unsupported 6-cation-layer (111) slab cleaved from ferroelectric o-ZrO2 (Pca21), polar axis c, with 1 × (OH⁻ added on the positive face and H⁺ added on the negative face), doped with 1 Sr for Zr and 1 O vacancy per 46 Å² cell, dopants in the outermost cation layer at the polarization's positive face; r2SCAN+rVV10 (remark: not checked against measurements; includes a lasting rearrangement of the host); mean doping-induced bond-vector change in cation layer 1 from the positive polar face 0.53 Å; mean doping-induced bond-vector change in cation layer 2 from the positive polar face 0.13 Å; mean doping-induced bond-vector change in cation layer 3 from the positive polar face 0.04 Å; mean doping-induced bond-vector change in cation layer 4 from the positive polar face 0.01 Å; mean doping-induced bond-vector change in cation layer 5 from the positive polar face 0.00 Å; mean doping-induced bond-vector change in cation layer 6 from the positive polar face 0.00 Å
unsupported 6-cation-layer HfO2 (-111) slab cleaved from the monoclinic P21/c phase, bare, doped with 2 Al for Hf and 1 O vacancy per 44 Å² cell, dopants in the outermost cation layer; r2SCAN+rVV10 (remark: not checked against measurements); dopant-induced mean bond-vector change of cation layer 1 (layers counted from the face near the dopants) 0.81 Å; dopant-induced mean bond-vector change of cation layer 2 (layers counted from the face near the dopants) 0.12 Å; dopant-induced mean bond-vector change of cation layer 3 (layers counted from the face near the dopants) 0.03 Å; dopant-induced mean bond-vector change of cation layer 4 (layers counted from the face near the dopants) 0.02 Å; dopant-induced mean bond-vector change of cation layer 5 (layers counted from the face near the dopants) 0.01 Å; dopant-induced mean bond-vector change of cation layer 6 (layers counted from the face near the dopants) 0.01 Å
unsupported 6-cation-layer HfO2 (001) slab cleaved from the monoclinic P21/c phase, 2×1 cell, bare, doped with 2 N for O and 1 O vacancy per 53 Å² cell, dopants in the outermost cation layer; r2SCAN+rVV10 (remark: not checked against measurements); dopant-induced mean bond-vector change of cation layer 1 (layers counted from the face near the dopants) 0.64 Å; dopant-induced mean bond-vector change of cation layer 2 (layers counted from the face near the dopants) 0.18 Å; dopant-induced mean bond-vector change of cation layer 3 (layers counted from the face near the dopants) 0.07 Å; dopant-induced mean bond-vector change of cation layer 4 (layers counted from the face near the dopants) 0.03 Å; dopant-induced mean bond-vector change of cation layer 5 (layers counted from the face near the dopants) 0.02 Å; dopant-induced mean bond-vector change of cation layer 6 (layers counted from the face near the dopants) 0.01 Å
unsupported slab model of β-Ga2O3(100) built from 6 cation layers of the C2/m crystal, indexed on a 12.2 × 3.0 × 5.8 Å cell, 2×1 cell, bare, doped with 1 In for Ga per 35 Å² cell, dopants in the second cation layer; r2SCAN+rVV10 (remark: not checked against measurements); dopant-induced mean bond-vector change of cation layer 1 (layers counted from the face near the dopants) 0.04 Å; dopant-induced mean bond-vector change of cation layer 2 (layers counted from the face near the dopants) 0.11 Å; dopant-induced mean bond-vector change of cation layer 3 (layers counted from the face near the dopants) 0.04 Å; dopant-induced mean bond-vector change of cation layer 4 (layers counted from the face near the dopants) 0.00 Å; dopant-induced mean bond-vector change of cation layer 5 (layers counted from the face near the dopants) 0.00 Å; dopant-induced mean bond-vector change of cation layer 6 (layers counted from the face near the dopants) 0.00 Å